Calculated properties

## Al1 As1 (F-43m), interstitial zinc at the 90° Shockley partial with an arsenic core, Burgers vector 1/6⟨112⟩, line along ⟨110⟩, glide plane (111), core structure: glide set, with the double-period reconstruction, one defect per 16.1 Å of line
DFT-r2SCAN results
nearest-neighbour distance of Zn in the bulk, charge state +2: 2.49 angstrom
Löwdin partial charge of Zn in the bulk for the +2 charge state: 1.39 e

## GaAs (F-43m), interstitial Zn at the As core of the Frank partial of vacancy type, Burgers vector 1/3⟨111⟩, line along ⟨110⟩, fault plane (111), lowest core structure found, one defect per 16.0 Å of line
DFT-r2SCAN results
distance between Zn and its closest neighboring atom at the core, charge 0: 2.32 angstrom
Löwdin Q(Zn), core site, charge state 0: 1.18 e
core-centre distance of the minimum-energy site, charge 0: 4.1 angstrom
ΔV/V (Voronoi) of its most favorable site in the clean core (q = 0): 6.5 %